Computed values

gaseous Mo(SiH2Cl)Cp2Cl
functional: ωB97X-D3(BJ)
magnitude of the dipole moment: 5.59 D

gaseous GaMe(NEt2), name: (diethylamido)(methyl)gallium
functional: ωB97M-V without VV10//ωB97X-D3(BJ)
permanent electric dipole moment: 0.43 D